First-principles data

Substitutional iridium on the aluminum site in sapphire (Al2O3) (charge +3, spin 3/2, about C3 symmetry, nucleus: O with 1 Ir at 1.87 Å and 3 Al at 1.93 to 2.12 Å, 1.87 Å from the atom with the most spin, mean of 3 alike) was studied in PBEsol on HSE06 geometries, where its ¹⁷O isotropic hyperfine coupling constant equals -3.73 MHz, its ¹⁷O dipolar hyperfine coupling T (A∥ = a_iso + 2T) equals 7.61 MHz, its oxygen-17 quadrupole coupling constant (QCC) equals -3.61 MHz and its spin density integrated over the atom's Voronoi cell equals 0.282 electrons.

diffusion of the interstitial H along the coincidence interface of Al3Sc(111) with Ru(0001) (3:13 interface supercell, azimuthal rotation 16.1°, misfit strain of 2.7% and 2.7% taken up by Ru) was studied in r2SCAN meta-GGA (remark: this method missed its lab check; an idealized interface), where its defect formation energy at the boundary minus that of the same defect in bulk Al3Sc equals -0.64 eV.

Substitutional aluminum on the tin site neighboring substitutional aluminum on the tin site in rutile SnO2 (charge-state-specific ground-state geometry) was studied in HSEsol (remark: the pair may not be bound; not checked against measurements), where its E(-/2-) - E_VBM equals 1.46 eV, its ∂(ε(-1/-2) − E_VBM)/∂P equals 1 meV/GPa and its ∂(E_CBM − ε(-1/-2))/∂P equals 52 meV/GPa.

Within r2SCAN meta-GGA, carbon in an interstitial position in Si2N2O (Cmc21, no. 36) (most stable configuration on the diffusion path) (remark: a rival form or path lies close; not checked against measurements) is found to have a defect relaxation volume in charge state -2 at EF = E_VBM of 14.0 Å^3 and a relaxation volume for q = -2, EF at the CBM of -7.3 Å^3.

One impact of a neutral 25 eV Ar atom on hydroxylated monoclinic HfO2(001), with 7.6 bridging OH per nm², after adding 7.6 HF per nm² (normal incidence, impact parameter 1.80 Å to H (0.1 Å above the top) and 0.96 Å to F (0.9 Å below the top), slab at 0 K, at the instant of peak force on the projectile) was studied in r2SCAN molecular dynamics (remark: one trajectory, not a mean), where its total force on the impinging particle equals 22.0 eV/Å, its distance r from the incident particle to the nearest F atom equals 1.68 Å and its depth of the projectile relative to the highest host atom (positive below, negative above) equals -0.24 Å.

Substitutional chlorine on the nitrogen site in c-BN (uncharged) was studied in DFT (PBEsol) (remark: from a small supercell, whose images affect the defect strongly), where its dNN(Cl–B) equals 1.82 Å, its k_stretch(Cl–B) for the nearest B equals 9.0 eV/Å², its d(Cl–B) for the 2nd–3rd nearest B atoms equals 1.83 Å, its Cl–B stretching force constant for the 2nd to 3rd nearest B atoms equals 8.1 eV/Å², its distance between Cl and its 4th closest B neighbour equals 2.20 Å and its Cl–B stretching force constant for the 4th nearest B atom equals 5.1 eV/Å².

Within r2SCAN-D4//ωB97X-D3(BJ), the homogeneous gas-phase protolytic reaction between Ta(OH)Br4 and H2O producing Ta(OH)2Br3 and HBr (remark: the same calculation in ωB97M-V missed its lab check on transition metals' reaction enthalpies) is found to have a H(products) − H(reactants) at 298 K of -12.7 kJ/mol.

Within LAK with a full core hole on r2SCAN geometries, an O atom (of a hydroxyl; neighbours In at 2.20 Å (which has 6 O), In at 2.20 Å (7 O), In at 2.48 Å (6 O); H at 0.989 Å; 0.99 Å from the defect) at interstitial H (charge +1; as a hydroxyl; nearest metals In at 2.5 Å, In at 2.6 Å, Ga at 2.6 Å, In at 3.0 Å and In at 3.3 Å) in a-InGaO (In:Ga = 2:1) (broadening of 1 eV, energy axis shifted so the ZnO peak matches experiment) (remark: such values missed their lab check; a learned potential made the glass) is found to have an onset energy of the oxygen K-edge NEXAFS spectrum at the 0.25 Mb level of 533.48 eV, a centre of gravity of the oxygen K-edge X-ray absorption spectrum over 528–548 eV of 539.23 eV, an O K-edge NEXAFS peak position (1st of 3) of 535.1 eV, an energy position of oxygen K-edge XANES peak 2 of 3 of 536.7 eV and an O K-edge XANES peak position (peak 3 of 3) of 538.5 eV.

Within RPBE-D3//r2SCAN+rVV10, CoCp(CO)2 adsorbed on hydroxylated wurtzite ZnO(10-10), with 3.0 terminal OH, 3.0 bridging OH and 3.0 H2O per nm² (adsorbed without dissociation, 0.75/nm²) (remark: not checked against measurements) is found to have a binding energy to the surface (negative if bound) of -0.62 eV.

Within RPBE on r2SCAN geometries, solute K atoms in tungsten nitride WN (Pm-3m, no. 221) (Δμi ≤ 0 and vacancy E_f ≥ 0 as the only bounds on the rich limits, no limits from other compounds) (remark: not checked against measurements) is found to have a Q_int (equilibrium, W-rich, from the most stable site) of 3.70 eV and a Q_int (equilibrium, N-rich, from the most stable site) of 3.70 eV.

Within harmonic transition-state theory on rev-vdW-DF2, the reaction Ru(chd)(CO)3* → Ru(CO)3* + chd* on Al/Ru-terminated RuAl(110) (chd: 1,3-cyclohexadiene) (remark: this method missed its lab check on barriers; a lower path, on which other bonds change too, may exist; the barrier may be far too high, as the path may not begin at the reactant's lowest pose; DFT didn't follow the whole path) is found to have a log10 of the forward rate constant in s⁻¹ at 200 °C of -4.9, a log10 of the forward rate constant in s⁻¹ at 300 °C of -1.8, a log10 of the forward rate constant in s⁻¹ at 400 °C of 0.4, a 300 °C reverse rate constant per site at unit coverages, log10(k/s⁻¹) of -6.8 and a log10 of the reaction probability per incident gas molecule at 300 °C of 0.0.

Intact adsorbed SiH2I2 on bare monoclinic ZrO2(-111) (coverage 0.75 per nm²) was studied in r2SCAN on r2SCAN+rVV10 geometries (remark: partly dissociated, with a bond stretched by over 18%; at best metastable, as a reacted form is lower), where its vacuum level with the adsorbate relative to that of the adsorbate-free surface equals 0.27 eV.

A recoiling S atom in WS2 (2H polytype, bonded to 3 W, 150-atom cell at 0 K, at r2SCAN+rVV10's lattice, kicked about 3° off [000-1], 128° from pointing at a bonded neighbour, on a line that passes 0.2 Å from the W atom 4.7 Å ahead, one trajectory after a recoil of 9.09 eV) was studied in HSE06 on r2SCAN geometries (remark: not checked against measurements), where its maximum potential energy along the trajectory relative to the perfect crystal equals 8.75 eV.

Within RPBE on r2SCAN geometries, K on Ti's site in amorphous Ti42Si8N50 (mean over sites) (remark: not checked against measurements; a learned potential made the glass) is found to have a substitutional energy with respect to bulk potassium and bulk titanium of 3.36 eV.

Within PBE0-D3(BJ)//ωB97X-D3(BJ), the gas-phase dissociation CoCp(C2Me2)(CO) → Co(C2Me2)(CO) + Cp (C2Me2: 2-butyne) (remark: not checked against measurements; the double hybrid and the other functionals disagree) is found to have a D_0 of 2.86 eV.

Within harmonic transition-state theory on r2SCAN+rVV10//rev-vdW-DF2, HCOOH(ads) → COOH(ads) + H(ads) on Rh(211) at a Cl precoverage of 5.6 nm⁻² (A = 1.07 nm²) (remark: the same calculation in rev-vdW-DF2 missed its lab check on clean surfaces' barriers; the layer rearranges into a higher form than its reference, and a lower one may exist; the barrier may be too high, as the path starts above the reactants' lowest state; the slab's lower magnetic state isn't used) is found to have a 300 °C reverse rate constant per site at unit coverages, log10(k/s⁻¹) of 5.4.

Within r2SCAN+rVV10, the ligand transfer O* + Hhfac → O-H* + hfac*, which hands hfac to a top Ti atom (originally bonded to 5 O) on bare (110) surface of rutile TiO2 (cell area 1.15 nm²) (remark: not checked against measurements; sensitive to the slab's thickness) is found to have a barrier height measured from the adsorbed state of 0.22 eV, an ETS − E_separated reactants of -1.11 eV, an energy barrier for the back reaction of 0.28 eV and an overall barrier (largest rise from any state to a later one) of 0.22 eV.

one carbon atom on free-standing monolayer hexagonal BN with a Stone–Wales defect (the relaxed defect's two sides differ, and one is called the upper, at its deepest site) was studied in rev-vdW-DF2 on r2SCAN+rVV10 geometries (remark: bonds of the sheet break open; new bonds form within the sheet; the atom heals the defect; a lower state that displaces an atom of the sheet isn't counted), where its total magnetic moment μ_tot (spin contribution) equals 2 Bohr magnetons.

in-plane diffusion of S in the Σ = 7 (321)[-111] symmetric tilt grain boundary of Cu (fcc) was studied in r2SCAN meta-GGA (remark: this method missed its lab check), where its relative energy of substitutional S, referenced to the most stable S state there equals 0.00 eV, its relative energy of the substitutional S–vacancy pair on Cu sites, referenced to the most stable S state there equals 0.29 eV and its energy penalty for S as an interstitial or interstitialcy relative to its most stable state there equals 0.46 eV.

The ligand transfer F* + Ti(NMe2)4 → NMe2* + TiF(NMe2)3, which hands NMe2 to a top Hf atom (originally bonded to 6 F) on HfF4 surface with (100) orientation (cell area 1.52 nm²) was studied in ωB97M-V//r2SCAN+rVV10 (remark: r2SCAN+rVV10 missed its lab check on barriers; a higher saddle may lie on the way; a lower path may exist; a more strongly bound state lies off this path), where its overall barrier including desorption (largest rise from any state to a later one) equals 1.50 eV.

Within harmonic transition-state theory on rev-vdW-DF2, the reaction Ir(hfac)(CO)* → Ir(hfac)* + CO* on Ir(100) (hfac: hexafluoroacetylacetonate) (remark: this method missed its lab check on barriers; the barrier may be far too high, as the path may not begin at the reactant's lowest pose) is found to have a 300 °C reverse rate constant per site at unit coverages, log10(k/s⁻¹) of 9.3.

A loss peak (mostly the O-H stretch of hydrogen-bonded OH bonded to Si) in the infrared difference spectrum (after less before, reacting groups only, field normal to the surface, 20 cm-1 line width) of the step O-HfCl3* + tBuOH → O-HfCl2(OtBu)* + HCl (earlier: HfCl4 binds at O-H and loses Cl as HCl) on α-cristobalite SiO2(101) with 4.9 single silanols per nm² (1.6 nm² cell) was studied in r2SCAN+rVV10 (remark: not checked against measurements; the product may have lower forms), where its lost infrared intensity, normalised to one cell and quoted for a single line of matching height equals 110 km/mol.

Within rev-vdW-DF2, an ordered monolayer of the phosphonic acid C10H6F17O3P (R-PO(OH)2 → RPO3* + H2, R = 1H,1H,2H,2H-perfluorodecyl) on pristine Ag(111) (2.78 × 10¹⁴ molecules/cm², 1 per cell) is found to have a N_gauche in the tails of 0 per cell, a mean number of adsorbate–substrate bonds of 5 per molecule and a mean d(O_mol–Ag_surf) of 2.34 Å.

Within HSEsol, substitutional antimony on the germanium site neighboring the germanium vacancy in rutile GeO2 (P42/mnm, no. 136) (charge-state-specific ground-state geometry) (remark: the supercell may bias an open shell's anisotropy; not checked against measurements) is found to have a lowest principal value of the defect elastic dipole, q = -2, Fermi energy at the valence-band maximum (expansion positive) of 10.6 eV, a middle eigenvalue of the elastic dipole tensor, charge state -2, EF at the valence band maximum (positive for lattice expansion) of 20.2 eV and a largest principal value of the elastic dipole tensor in charge state -2 with the Fermi level at the VBM (positive for lattice expansion) of 21.7 eV.